Calculated properties

orthorhombic Ca2YTe3 in Immm was studied in r²SCAN+rVV10, where its density of states at the Fermi level equals 0.35 per eV per atom.

orthorhombic NiRh2B in Pnma was studied in r²SCAN, where its density of states at the Fermi level equals 0.63 per eV per atom.

Within r²SCAN, orthorhombic La3CoSn7 in Amm2 is found to have a density of states at the Fermi level of 0.39 per eV per atom.

Ba2IrGa7 in P-4m2 was studied in r²SCAN, where its density of states at the Fermi level equals 0.37 per eV per atom.

Within r²SCAN, orthorhombic LaFe2Ga in Pmma is found to have a density of states at the Fermi level of 0.58 per eV per atom.

Within r²SCAN+U, trigonal Ba3Fe2ZrO9 in P-3m1 is found to have a density of states at the Fermi level of 0.082 per eV per atom.

orthorhombic ordered Sr0.5Ca0.5RuO3 in Pmc21 was studied in r²SCAN, where its density of states at the Fermi level equals 0.29 per eV per atom.

Within r²SCAN, hexagonal Ti4HgGaN2 in P-6m2 is found to have a density of states at the Fermi level of 0.45 per eV per atom.

Within r²SCAN, La3Ir2Pd2Sn4 in Immm is found to have a density of states at the Fermi level of 0.54 per eV per atom.

Within r²SCAN, RhNbO4 in Cmmm is found to have a density of states at the Fermi level of 0.13 per eV per atom.

Within r²SCAN, tetragonal Fe4Ge in I4/m is found to have a density of states at the Fermi level of 0.54 per eV per atom.

tetragonal SrLa4Al5 in P4/mmm was studied in r²SCAN, where its density of states at the Fermi level equals 0.47 per eV per atom.